DFT results

HfO₄Si [I4₁/amd], substitutional Co on the Hf site (Co_Hf), charge -3, spin 1, about C2v symmetry, nucleus: Co with 6 O at 2.15 to 2.28 Å, part of the defect and with the most spin by DD-PBE0 on HSE06 geometries (remark: not checked against measurements) => quadrupole coupling eQVzz/h of ⁵⁹Co -42.7 MHz
diamond cubic Si [Fd-3m], Ga on Si's site next to interstitial Co, charge 0, spin 1, about C3v symmetry, nucleus: Co with 1 Ga at 2.43 Å and 9 Si at 2.45 to 2.76 Å, part of the defect and with the most spin by r2SCAN on HSE06 geometries (remark: not checked against measurements) => quadrupole coupling eQVzz/h of ⁵⁹Co 6.54 MHz
BN [F4̄3m], substitutional Co on the B site (Co_B), charge -1, spin 3/2, about Td symmetry, nucleus: Co with 4 N at 1.82 Å, part of the defect and with the most spin by PBEsol on HSE06 geometries (remark: not checked against measurements) => quadrupole coupling eQVzz/h of ⁵⁹Co 0.00 MHz